Sb2Te3 on PdSe2
functional: r²SCAN+rVV10
areal binding energy: 15.5 meV/Å^2
interlayer spacing: 3.32 Å
interface dipole Δ: -0.105 eV

CdI2 on BiTeBr
functional: r²SCAN+rVV10
areal binding energy: 9.12 meV/Å^2
interlayer spacing: 3.61 Å
interface dipole Δ: -0.0118 eV

2D heterostructure MgPSe₃/BiTeCl
functional: r²SCAN+rVV10
areal binding energy: 10.0 meV/Å^2
interlayer spacing: 3.42 Å

2D heterostructure TiNBr/GaS
functional: r²SCAN+rVV10
areal binding energy: 11.5 meV/Å^2
interlayer spacing: 3.48 Å
interface dipole Δ: -0.00721 eV